First-principles data

La2ZnGa3Al4 (space group P-4m2, tetragonal), Si at the Ga position (Si_{Ga}) (5-fold site), 1/12 substitution; r²SCAN+SOC (remark: doubtful: it includes the strain energy of another functional's geometry); substitution energy E_sub 0.5 eV
AlVO4 (space group F-43m, cubic); DD-RSH-CAM; computed maximum bandgap in the neighbourhood of the Fermi energy 8.055 eV; computed energy gap between occupied and unoccupied states 8.055 eV
Hf2TiIr2PdZnIn2 (space group Amm2, orthorhombic); r²SCAN; mean atomic volume 17 Å³/atom
Sn2AsTe (space group R3m, rhombohedral); r²SCAN; unit-cell edge length a 4.124 angstrom; c 23.67 angstrom